formula; space group; theory; bulk modulus [GPa]
monoclinic Be₂LiNaN₂; P2/c, No. 13; r2SCAN+rVV10; 37